First-principles data

Within HSE06, indium on the phosphorus site near the Al$_{2}$O$_{3}$/indium-terminated InP(001) interface (1.1 Å into the InP from interface 2, the lower cation-terminated (001) face of InP against Al2O3, at a site bonded to 4 In) (remark: one site in one model; shallow levels aren't counted; includes a wider rearrangement of the stack) is found to have a thermodynamically stable charge state for E$_{F}$ at the InP valence band maximum of 4 e and a charge state with the lowest formation energy for E$_{F}$ at the CBM of InP of -1 e.